Simulation summary

[HSE06-D3(BJ)//r2SCAN+rVV10] hydroxylated α-cristobalite SiO₂(101) (single silanols, 4.9 OH/nm²), reaction Si-O-H* + LaCp3 → Si-O-La(C5H5)2* + CpH (next cycle's ligand exchange; following O-H* + SiCl4 → O-SiCl3* + HCl and then O-SiCl3* + H2O → O-SiCl2(OH)* + HCl and then O-SiCl2(OH)* + H2O → O-SiCl(OH)2* + HCl and then O-SiCl(OH)2* + H2O → O-Si(OH)3* + HCl; the grafted Si is bonded to one O of the surface), A_cell = 1.63 nm² (remark: not checked against measurements): binding energy of the reactant to the surface (negative if bound) = -1.47 eV, final-state energy with the by-product desorbed, referenced to the isolated reactants = -0.48 eV, reaction energy from separated reactants to separated products at the most favorable site found = -1.02 eV, E(adsorbed products before desorption) − E(separated reactants) = -1.19 eV, energy of desorption of the volatile reaction product = 0.71 eV
[HSE06 on r2SCAN geometries] amorphous Ga-Zn oxide (Ga:Zn = 1:1), H atom (of a hydroxyl; nearest O at 0.999 and 1.65 Å; its O has Ga at 1.89 Å (which has 4 O), Ga at 2.15 Å (5 O)) at interstitial H (charge +1; as a hydroxyl; nearest metals Ga at 2.4 Å, Zn at 2.6 Å, Zn at 2.6 Å, Ga at 2.6 Å and Zn at 2.7 Å) (remark: such values missed their lab check, which had only other elements; a learned potential made the glass): NQCC C_Q for ²H = 0.194 MHz, EFG asymmetry parameter η = 0.13
[HSE06 on r2SCAN geometries] a-Ga-Zn-O (cation ratio Ga:Zn = 5:1), O atom (bonded to 3 Ga at 1.87 to 1.95 Å) (the lower in coupling of 2 such), sample 3, generated by quenching, no defect introduced (remark: such values missed their lab check; a learned potential made the glass; the sign means little, as η is near 1): C_Q(¹⁷O) = 4.80 MHz
[hybrid DFT (HSE06)] θ-Al₂O₃, Al vacancy neighboring interstitial H, charge -1, spin 1/2, on the Al site with 4 O at a mean 1.77 Å, about Cs symmetry, nucleus: Al with 4 O at 1.73 to 1.79 Å, 3.19 Å from the atom with the most spin: net unpaired spin inside the atomic Voronoi polyhedron = -0.001 electrons
[DD-PBE0 on HSE06 geometries] ordered Hf₀.₅Zr₀.₅O₂ in Pc, #7, Zr-site Al neighboring Hf-site Ta, polar orthorhombic phase, Hf and Zr in alternate (001) planes, charge -1, spin 1/2, about C1 symmetry, nucleus: Zr with 7 O at 2.05 to 2.31 Å, 3.43 Å from the atom with the most spin: net unpaired spin inside the atomic Voronoi polyhedron = 0.007 electrons
[DFT (r2SCAN)] tungsten at the coincidence interface joining Rh(111) to bcc Ta(110), substitutional solute on the most compressed Rh site, one solute atom per 0.75 nm² of interface, 6:5 surface-cell coincidence, in-plane rotation of 19.5°, in-plane strains of -0.4% and -2.4% in Ta (remark: not checked against measurements; an idealized interface, with no sites tried inside the Ta): E_seg vs. substitutional solute in bulk Rh (E_seg < 0: segregation favored) = 0.16 eV
[hybrid DFT (HSE06)] monoclinic HfO₂ in P2₁/c, #14, O-site C neighboring interstitial Cu, charge 0, spin 1/2, on the O site with 4 Hf at a mean 2.20 Å, about C1 symmetry, nucleus: O with 1 Cu at 1.98 Å and 3 Hf at 2.11 to 2.20 Å, 3.04 Å from the atom with the most spin: ¹⁷O principal hyperfine coupling constant (smallest in magnitude) = -1.12 MHz, oxygen-17 hyperfine interaction tensor eigenvalue with the middle absolute value = -1.41 MHz, principal component of A(¹⁷O) with the largest absolute value = -11.8 MHz, core-polarisation term of the isotropic ¹⁷O HFCC = 2.85 MHz
[hybrid DFT (HSE06)] baddeleyite (ZrO₂), Zr-site Nb neighboring an O vacancy, charge -2, spin 1/2, on the O site with 4 Zr at a mean 2.21 Å, about C1 symmetry, nucleus: Zr with 6 O at 2.11 to 2.24 Å, 3.12 Å from the atom with the most spin: net unpaired spin inside the atomic Voronoi polyhedron = -0.020 electrons, s-projected spin magnetization within the atom's PAW sphere = -0.001 electrons, d-orbital spin population in the atom's PAW sphere = -0.016 electrons
[r2SCAN with half a core hole] amorphous In-Zn oxide (In:Zn = 5:1), O atom (neighbours In at 2.09 Å (which has 5 O), In at 2.19 Å (5 O), In at 2.25 Å (6 O)), defect-free, quenched sample 5, 1 eV broadening, energy scale calibrated to ZnO's measured peak (remark: such values missed their lab check; a learned potential made the glass): O K-edge absorption threshold (taken at a cross-section of 0.25 Mb) = 530.77 eV, centre of gravity of the oxygen K-edge X-ray absorption spectrum over 528–548 eV = 537.79 eV, position of the 1st of 3 absorption peaks at the O K edge = 533.1 eV, O K-edge NEXAFS peak energy (2nd peak out of 3) = 538.7 eV, oxygen K-edge NEXAFS peak position (3rd peak out of 3) = 543.1 eV
[rev-vdW-DF2] Cl atom adsorbed on Ir(111) at an AlCl precoverage of 4.8 nm⁻², slab cell with a surface area of 1.03 nm²: nearest surface Ir distance from adsorbate Cl = 2.48 Å
[DD-r2SCAN] β-Si3N4 in P63/m, B on Si's site next to C on Si's site, net spin 1 μB at charge 0 and 0 μB at charge -1, in a metastable form at charge -1 (remark: the pair isn't bound at some charges; such values missed their lab check): relaxation energy in charge state 0, from the equilibrium geometry of charge state -1 = 0.95 eV, SHR in charge state 0, from the geometry of charge state -1 = 12, ħΩ (charge 0, 0/-1 configuration coordinate) = 68 meV, relaxation energy in charge state -1, from the equilibrium geometry of charge state 0 = 1.01 eV, SHR in charge state -1, from the geometry of charge state 0 = 12, ħΩ (charge -1, 0/-1 configuration coordinate) = 75 meV
[hybrid DFT (HSE06)] missing O atom near the interface of an Al₂SiO₅ film on GaN(0001), interface 2: N-polar GaN (0001̄) vs. amorphous Al₂SiO₅, site 1.1 Å inside the Al₂SiO₅, bonded to 2 Al + 1 Si (remark: one site in one model; a metastable level; this method missed its lab check; includes rebonding): defect transition level above the valence band of GaN for charge 0 → +1, without lattice relaxation after the transition = 0.22 eV, Franck-Condon shift in the final state of the 0 → +1 charge transition = 1.61 eV, mass-weighted atomic displacement on charge capture or emission, ΔQ (+1/0) = 5.1 amu^½ Å
[HSE06 ΔSCF on r2SCAN+rVV10 geometries] clean (101̄0)-oriented GaN surface, Cl atom (in Cl2HSi; bonded to Si) of reacted SiHCl3 (split into Cl2HSi (on Ga and N) and Cl (on Ga)), adsorbed at a surface density of 1.01 × 10¹⁴ per cm² (remark: its lab check passed, but had no case like this; other products may be lower): Cl 2p3/2 binding energy (referenced to the vacuum level of the adsorbate-free surface, calibrated to one measured line) = 204.83 eV
[DFT (r2SCAN)] Y diffusion along the coincidence interface of Rh(111) with Al-terminated α-Al₂O₃(0001), lattices matched 3:1 by surface cells, in-plane rotation 30°, Al₂O₃ lattice strained to fit by -2.2% and -2.2% (remark: this method missed its lab check; an idealized interface; the cell's two interfaces act on each other across the thin layer): Y_Rh–V_Rh pair migration barrier along [1̄01] = 2.27 eV, Y_Rh–V_Rh pair migration barrier along [12̄1] = 2.27 eV
[PBE0-D3(BJ)/SMD//B3LYP-D4] aqueous cleavage of the Si-Si bond of Si(OH)2-Si on an edge of a ten-atom cage cut from silicon and capped with H, as on a (100) face (a cluster model of silicon) by acid hydrolysis with H3O⁺, 3 additional explicit water molecules, 1 M etchant, direct pathway without adduct formation (remark: this method missed its lab check; probably too high, as the hydronium must stay beside the bond): complexation free energy at 25 °C (reactant complex minus separated reactants) = 25.8 kJ mol⁻¹, free-energy barrier from the infinitely separated reactants to the first TS at 25 °C (Si–O bond formation, Si–Si bond rupture and H transfer) = 117.3 kJ mol⁻¹, Gibbs free energy change from the separated reactants to the bond-cleaved intermediate bearing a new group on the central atom at 25 °C = 112.2 kJ mol⁻¹, Gibbs energy ΔG of the post-reactive complex relative to the reactants at infinite separation (25 °C) = -30.8 kJ mol⁻¹
[harmonic transition-state theory on RPBE//rev-vdW-DF2] reaction HI* → H* + I* on Ru(0001) precovered with 1.9 (Cp) per nm², slab cell with a surface area of 1.59 nm²: log10 k_fwd (s⁻¹) at 200 °C = 11.1, log10 k_fwd (s⁻¹) at 300 °C = 11.4, log10 k_fwd (s⁻¹) at 400 °C = 11.6, base-10 logarithm of the per-site reverse rate constant in s⁻¹ at 300 °C and unit coverages = -7.5
[r2SCAN+rVV10] Cl-terminated Si(100)-(2×1), one Cl per dimer atom, etch step (*Si)SiCl3 + Br(g) → *Si• + SiBrCl3(g) (Br• breaking the last Si-Si back bond; once the site has reacted with 2 Cl2), 1.18 nm² slab cell (remark: not checked against measurements; includes the strain of a crowded layer; its electronic state is in doubt; without the halogen atom's spin-orbit coupling): energy of reaction from the isolated reactants to the adsorbed products, without desorption = -4.18 eV
[HSE06 on r2SCAN geometries] InGaZnO₄ (R3m) containing 1.4×10²¹ cm⁻³ of Lu_Ga defects (11.1% of Ga sites), layered Ga/Zn ordering, periodically repeated neutral impurities, r2SCAN lattice of the pure host crystal, spin-orbit coupling not included (remark: not checked against measurements): M_rms·V_cell for dopant scattering of electrons (q = 0.73 Å⁻¹, states 1.51 eV from Ec) = 46 eV Å³
[rev-vdW-DF2 with spin-orbit coupling] bilayer of H-WSeTe (Se-W-Te from the bottom) in AbA BcB stacking, stacking listed bottom to top, anions in uppercase (remark: not checked against measurements): computed band-gap energy = 0.60 eV
[DFT (r2SCAN)] (V_O + N) near the interface of amorphous SiO₂ with overlying monoclinic HfO₂(001), interface 1, 5.9 Å deep in the monoclinic HfO₂ (remark: one site in one model; the same calculation in HSE06 missed its lab check): thermodynamic transition level ε(+4/+3) referenced to the valence band maximum of monoclinic HfO₂ = 0.08 eV, thermodynamic transition level ε(+3/+2) referenced to the valence band maximum of monoclinic HfO₂ = 0.50 eV, thermodynamic transition level ε(+2/+1) referenced to the valence band maximum of monoclinic HfO₂ = 0.83 eV, thermodynamic transition level ε(+1/-1) referenced to the valence band maximum of monoclinic HfO₂ = 1.28 eV
[rev-vdW-DF2] Co(EtCp)2 adsorbed on Si-terminated CoSi2(111) precovered with 8.1 H per nm², 1.49 nm² cell (remark: this method missed its lab check on clean surfaces; includes a transfer of charge that depends on the cell, and is probably overstated; the layer has a lower arrangement that the search missed; it binds differently on the clean surface): adsorption energy penalty vs. the clean surface (positive = weaker binding) = 0.38 eV
[r2SCAN with HSE06 band edges] cubic Dy₂O₃, interstitial Co, under the most favourable growth conditions for the dopant, Δμ_Co = 0 eV relative to the elemental phase (remark: a lower state may be missing; an unsure finite-size correction; the guest's 4f shell is frozen; not checked against measurements): formation energy E_f of the defect with charge +4 for a Fermi level at the top of the valence band = -4.77 eV
[DFT (r2SCAN)] non-crystalline In–Ga–Zn oxide with [In]:[Ga]:[Zn] = 4:2:3, In atom (bonded to 5 O and 1 H; to 5 O without the defect; 2.01 Å from the defect) at interstitial H (charge -1; as H on metal; nearest metals Zn at 1.6 Å, In at 2.0 Å, Zn at 2.7 Å, Zn at 2.8 Å and Zn at 3.1 Å) (remark: not checked against measurements; a learned potential made the glass; usually not the lowest form at this charge; includes a lasting rearrangement of the glass; without the cell's charged background, about 0.2 eV higher per unit of positive charge; with the core hole its sign may differ): initial-state In 1s core-level shift (CLS) from the mean In binding energy in the defect-free film = -0.54 eV, change in the atom's initial-state In 1s binding energy on introducing the defect = -0.36 eV
[PBE0-D3(BJ) on r2SCAN+rVV10 geometries] amorphous Y2O3, reaction Y-O + NH3 → Y-NH2 + H-O of one molecule with one Y-O bond, at the bond with the lowest transition state found (remark: barely checked against measurements; a learned potential made the glass; probably about 0.2 eV too low, to judge by coupled cluster on molecules; the search is unsure in glasses with a metal; the attacked bond doesn't fully break): ΔE‡ relative to the molecule's lowest minimum beside the bond = 0.06 eV
[LAK on r2SCAN geometries] amorphous In-Zn oxide (In:Zn = 2:1), Zn atom (bonded to 4 O; 3.86 Å from the defect) at an O vacancy (charge 0; the missing O was bonded to 4 In; nearest metals In at 1.4 Å, In at 2.0 Å, In at 2.4 Å, In at 2.8 Å and Zn at 3.7 Å) (remark: such values missed their lab check; a learned potential made the glass): nuclear quadrupole coupling constant C_Q of ⁶⁷Zn = 18.5 MHz
[optB88-vdW//rev-vdW-DF2] the reaction WCl5(g) + 5/2 H2(g) → W(s) + 5 HCl(g) (remark: this method missed its lab check, putting depositions too far uphill): electronic energy change of the reaction, ΔE = 1.07 eV, Gibbs reaction energy at 200 °C, all gases at 1 bar each = 0.07 eV, Gibbs reaction energy at 300 °C, all gases at 1 bar each = -0.14 eV, Gibbs reaction energy at 400 °C, all gases at 1 bar each = -0.35 eV
[PBEsol + Landauer transport] F at the Σ11 (332)[1-10] symmetric tilt grain boundary in fcc Cu, substituting for Cu, 0.83 solute atoms per nm² (remark: the same calculation in r2SCAN missed its lab check on pure metals' clean boundaries; may not be converged): ΔRA relative to the clean boundary = 0.088 fΩ m², area-normalized resistance = 0.270 fΩ m², electron reflection coefficient R (mean) = 23.3 %, G/A (Landauer) = 0.8610 ×10¹⁵ S/m²
[PBEsol on HSE06 geometries] wurtzite AlN in P6₃mc, #186, Al-site Re, charge -1, spin 5/2, about C3v symmetry, nucleus: Al with 4 N at 1.85 to 1.90 Å, 3.22 Å from the atom with the most spin, mean of 3 alike (remark: the isotropic part lacks core polarization): ²⁷Al isotropic hyperfine coupling constant = 7.20 MHz, ²⁷Al anisotropic hyperfine constant b (A∥ = a + 2b) = 0.60 MHz
[PBEsol ΔSCF on r2SCAN+rVV10 geometries] amorphous InGaZnO4 with 6.9 OH per nm², C atom (in C3H10NOSn; bonded to 3 H and Sn) of the adsorbed product of the step O-SnMe(NMe2)2* + H2O → O-SnMe(NMe2)(OH)* + HNMe2 (earlier: SnMe(NMe2)3 binds at O-H and loses NMe2 as HNMe2), coverage 0.86 per nm² (remark: its lab check passed, but had no case like this; one small patch, and a learned potential made the glass; the surface is metastable, as it has a lower form; the product may have lower forms): C 1s binding energy (referenced to the vacuum level of the adsorbate-free surface, calibrated to one measured line) = 289.69 eV
[DFT (PBEsol)] Mo in Im-3m, ordered alloy with Ta on 1 of 16 Mo sites, neutral Mo15Ta cell of symmetry Pm-3m, in tension along [100], other stresses relaxed: true axial stress σt under 1% tensile strain = 3.87 GPa, true axial stress σt under 2.5% tensile strain = 9.21 GPa, true axial stress σt under 5% tensile strain = 17.1 GPa, true axial stress σt under 7.5% tensile strain = 23.8 GPa, true axial stress σt under 10% tensile strain = 28.2 GPa, true axial stress σt under 12.5% tensile strain = 29.9 GPa
[RPBE] diffusion of Pb along the Σ11 (113)[11̄0] symmetric tilt GB in fcc Rh (remark: the same calculation in r2SCAN missed its lab check): ΔE_seg (reference: most stable solute site in bulk Rh, negative = segregation favored) = -0.46 eV
[PBEsol on HSE06 geometries] rutile SnO₂, O-site N neighboring Sn-site Zn, charge +2, spin 1/2, about C1 symmetry, nucleus: Sn with 6 O at 2.03 to 2.21 Å, 3.06 Å from the atom with the most spin: net unpaired spin inside the atomic Voronoi polyhedron = 0.012 electrons